At the r2SCAN+rVV10 level, the reaction [CHO2]* + MoO2Cl2 → Cl* + [CHO2]MoO2Cl at a full inhibitor layer of HCOOH (bound by HCOOH + OH* → CHO2* + H2O; 4.1 per nm²) on amorphous SiO2 with 4.1 OH per nm² (1.45 nm² cell) (remark: an unconfirmed saddle; one patch of a glass that a learned potential made; the slab has a lower form) shows a Bader partial charge on the reacting Si atom in the transition-state structure of 3.29 e, a Bader partial charge on the reacting O atom in the transition-state structure of -1.35 e, a Bader partial charge on the reacting Mo atom in the transition-state structure of 2.55 e and a Bader partial charge on the reacting Cl atom in the transition-state structure of -0.59 e.